r²SCAN run on Ga₂Al₅Sb₇ in R3m finished: formation energy = -0.2 eV/atom